1. La<sub>3</sub>Pd<sub>3</sub>Ge, (010) slab, about 9 Å thick (on the ordered crystal's own axes): DFT (r2SCAN) DOS near E<sub>F</sub> (about ±0.2 eV) 0.666 states/eV per atom
2. HfNiAuAl (P-3m1): HISS DOS near E<sub>F</sub> (about ±0.2 eV) 0.340 states/eV per atom
3. YIr<sub>2</sub>O<sub>6</sub> (P-31m), (11-20) surface, 10.4 Å film: MS-B86bl (remark: not the ground state) DOS near E<sub>F</sub> (about ±0.2 eV) 0.349 states/eV per atom, spin polarization P close to the Fermi level -8.48 %
4. VMo (Pm-3m): DFT-LDA DOS near E<sub>F</sub> (about ±0.2 eV) 0.672 states/eV per atom, mean Fermi speed 6.798 10⁵ m/s
5. LaAu<sub>2</sub>ZnAl<sub>2</sub> (P-3m1), (11-20) surface, 4.4 Å film: WC DOS near E<sub>F</sub> (about ±0.2 eV) 0.719 states/eV per atom
6. Ca<sub>3</sub>RhSn<sub>3</sub> (C2/m), (110) surface, 8.4 Å film: DFT (PBEsol) DOS near E<sub>F</sub> (about ±0.2 eV) 0.446 states/eV per atom
7. IrRh2Zn (I-4m2), (100) surface, 7.6 Å film: rVV10 DOS near E<sub>F</sub> (about ±0.2 eV) 1.016 states/eV per atom
8. Sc<sub>4</sub>TiN<sub>5</sub> (I4/mmm), (110) surface, 6.6 Å film: hybrid DFT (HSE06) DOS near E<sub>F</sub> (about ±0.2 eV) 0.122 states/eV per atom
9. Ti<sub>3</sub>VCN<sub>3</sub> (R3m): DFT (PBEsol) DOS near E<sub>F</sub> (about ±0.2 eV) 0.413 states/eV per atom, modulus of rigidity (Hill average) 209.6 GPa, Hill-averaged Young's modulus 510.8 GPa, second-order elastic constant C<sub>11</sub> 573.6 GPa, second-order elastic constant C<sub>12</sub> 158.7 GPa, second-order elastic constant C<sub>13</sub> 177.1 GPa
10. CaFeNiSi<sub>2</sub> (I-4m2), (100) surface, 9.7 Å film: DFT (r2SCAN) (remark: doubtful) DOS near E<sub>F</sub> (about ±0.2 eV) 0.487 states/eV per atom, spin polarization P close to the Fermi level -3.08 %, maximum spin magnetic moment on a single atom 2.483 μ_B
11. Rh<sub>2</sub>CoSe<sub>6</sub> (C2/m): DFT (r2SCAN) DOS near E<sub>F</sub> (about ±0.2 eV) 0.292 states/eV per atom, modulus of rigidity (Hill average) 57.63 GPa, Hill-averaged Young's modulus 145.7 GPa, ν (Hill average) 0.264, longitudinal sound speed in the polycrystalline material 4.939 km s⁻¹, shear sound speed (polycrystalline) 2.796 km s⁻¹
12. Nb3IrPt2 (P4/mmm), (101) surface, 5.5 Å film: DFT (PBEsol) DOS near E<sub>F</sub> (about ±0.2 eV) 1.133 states/eV per atom
13. LaPt<sub>2</sub>Ge (Pnma), (110) surface, 7.7 Å film: DFT (PBEsol) DOS near E<sub>F</sub> (about ±0.2 eV) 0.504 states/eV per atom
14. LaRhGa (P-62m), (10-10) surface, 6.1 Å film: DFT (PBEsol) DOS near E<sub>F</sub> (about ±0.2 eV) 0.664 states/eV per atom
15. RuCoNi (C2/m), (100) surface, 10.5 Å film: SOGGA DOS near E<sub>F</sub> (about ±0.2 eV) 1.522 states/eV per atom, spin polarization P close to the Fermi level -6.41 %, maximum spin magnetic moment on a single atom 1.534 μ_B
16. RhNiCuZn (F-43m): DFT (PBEsol) DOS near E<sub>F</sub> (about ±0.2 eV) 1.383 states/eV per atom, mean Fermi speed 2.070 10⁵ m/s, modulus of rigidity (Hill average) 45.54 GPa, Hill-averaged Young's modulus 126.8 GPa, second-order elastic constant C<sub>11</sub> 205.5 GPa, second-order elastic constant C<sub>12</sub> 191.0 GPa
17. AgIn (P6/mmm), (10-10) surface, 18.1 Å film: OFR2 DOS near E<sub>F</sub> (about ±0.2 eV) 0.406 states/eV per atom
18. La<sub>3</sub>Cu<sub>2</sub>Sn<sub>2</sub> (Immm), (100) surface, 10.9 Å film: BEEF-vdW DOS near E<sub>F</sub> (about ±0.2 eV) 1.163 states/eV per atom, spin polarization P close to the Fermi level 17.80 %, maximum spin magnetic moment on a single atom 0.226 μ_B
19. Ag<sub>5</sub>In<sub>4</sub> (P-1): DFT-LDA DOS near E<sub>F</sub> (about ±0.2 eV) 0.324 states/eV per atom
20. SrZn<sub>2</sub> (P6<sub>3</sub>/mmc), (10-10) surface, 10.0 Å film: HSEsol DOS near E<sub>F</sub> (about ±0.2 eV) 0.547 states/eV per atom
21. Ca8Rh (Fm-3m), (111) surface, 19.1 Å film: hybrid DFT (HSE06) (remark: doubtful) DOS near E<sub>F</sub> (about ±0.2 eV) 0.698 states/eV per atom
22. TaNbWMo<sub>3</sub> (P2<sub>1</sub>/m), (100) surface, 13.5 Å film: DFT (PBEsol) (remark: doubtful) DOS near E<sub>F</sub> (about ±0.2 eV) 0.647 states/eV per atom
23. Cu<sub>3</sub>Al<sub>4</sub> (R3m), (11-20) surface, 5.5 Å film: DFT-LDA (remark: doubtful: the cells may differ in a second way, such as a distortion that only some of them made, so their differences needn't come from the stated change) DOS near E<sub>F</sub> (about ±0.2 eV) 0.443 states/eV per atom
24. Hf<sub>2</sub>TaNbO<sub>8</sub> (Cmm2), (010) surface, 10.2 Å film: hybrid DFT (HSE06) (remark: doubtful: a label or description may not fit the structure that was computed) DOS near E<sub>F</sub> (about ±0.2 eV) 0.242 states/eV per atom
25. Ru2Co (P-3m1), (0001) surface, 12.6 Å film: DFT-LDA DOS near E<sub>F</sub> (about ±0.2 eV) 1.477 states/eV per atom, spin polarization P close to the Fermi level -5.28 %, maximum spin magnetic moment on a single atom 0.571 μ_B
26. Cu<sub>2</sub>GeS<sub>2</sub>Se (Imm2): DFT-LDA DOS near E<sub>F</sub> (about ±0.2 eV) 0.056 states/eV per atom
27. Y4N3 (I4/mmm), (100) surface, 4.9 Å film: hybrid DFT (HSE06) DOS near E<sub>F</sub> (about ±0.2 eV) 0.594 states/eV per atom
28. Pt4Ag5 (I4/mmm), (110) surface, 12.0 Å film: TM DOS near E<sub>F</sub> (about ±0.2 eV) 0.656 states/eV per atom
29. Ir3Ge (I4/mcm), (101) surface, 6.6 Å film: hybrid DFT (HSE06) DOS near E<sub>F</sub> (about ±0.2 eV) 0.430 states/eV per atom
30. BaAu<sub>2</sub>Sn (R-3m): hybrid DFT (HSE06) DOS near E<sub>F</sub> (about ±0.2 eV) 0.307 states/eV per atom, mean Fermi speed 8.979 10⁵ m/s
31. MnFe<sub>2</sub>Ge (F-43m): PBEsol+SOC DOS near E<sub>F</sub> (about ±0.2 eV) 1.139 states/eV per atom, maximum spin magnetic moment on a single atom 2.306 μ_B, maximum on-site orbital magnetic moment (absolute value) 0.051 μ_B
32. HfPtSe2Te2 (Cm), sheet, 3 layers: DFT-LDA DOS near E<sub>F</sub> (about ±0.2 eV) 0.213 states/eV per atom